DFT results

[r2SCAN molecular dynamics] Si(111), with one Cl on each top Si atom, then modified (Cl replaced by F: 2.6 per nm²), recoil ejection of SiF from the surface, kick along the outward normal to the group SiF as a whole, which has 3 Si-Si bonds to the surface and whose Si lies 2.06 Å below the highest atom, 1.15 nm² cell at 0 K, one trajectory after a recoil of 7.731 eV: peak restoring force F_max on SiF = 4.54 eV/Å, vertical displacement of SiF at maximum force = 1.03 Å, polar angle of the SiF flight direction upon escape from the surface = 2 degrees, in-plane COM kinetic energy of the outgoing SiF as it escapes the surface = 0.00 eV, KE_rot + KE_vib of SiF as it clears the surface = 0.03 eV, kinetic energy of the substrate when the SiF group clears the surface = 0.67 eV